HSE06 (partly with r2SCAN force constants) + T-matrix and Boltzmann transport gives Fe on Si's site in 3C-SiC [F-43m] (charge +1, 1 unpaired electron, no free-carrier scattering) (remark: the same calculation in r2SCAN missed its lab check on dopants that give free carriers; the defect's scattering is probably a little low; leaves out scattering by the defect's spin or reorientation; may not be converged in the phonon mesh; from a small supercell, whose images affect the defect strongly) a κ_L at room temperature with 1 × 10¹⁷ defects/cm³ of 540 W/m·K, a κ_L at room temperature with 1 × 10¹⁸ defects/cm³ of 527 W/m·K, a phonon thermal conductivity at room temperature and a defect density of 1 × 10¹⁹ cm⁻³ of 451 W/m·K, a κ_L at room temperature with 1 × 10²⁰ defects/cm³ of 271 W/m·K and a phonon thermal conductivity at room temperature and a defect density of 1 × 10²¹ cm⁻³ of 124 W/m·K.